First-principles data

compound  symmetry  system  functional  result
CaBeAsH  P3m1, No. 156  on the lattice of CaBePH  HSEsol  theoretical band gap 1.71 eV
Y5BSe4  I4/m, No. 87  -  hybrid DFT (HSE06)  density of states within about 0.2 eV of the Fermi level 0.278 states/eV per atom
BaAgAl3 intermetallic  I4mm, No. 107  -  hybrid DFT (HSE06)  lowest optical phonon at the zone centre (negative if imaginary) 93.55 cm⁻¹
Te2Se  R3m, No. 160  +2.4% biaxial strain in the (0001) plane, other dimensions held  M05-2X  theoretical band gap 2.35 eV
ReMoPBi3  Cm, No. 8  -  DFT (PBEsol)  mean distance from the Bi site to its first shell of neighbours 3.034 Å
HfV3Ga2C2  P3m1  -  DFT (PBEsol)  energy of formation -0.58 eV/atom
Cu2CdPbS3Te  Cm  -  DFT-LDA  theoretical band gap 0.00 eV
magnesium indate  Cmce, No. 64  -  hybrid DFT (HSE06)  mean electron mass 0.25 m_e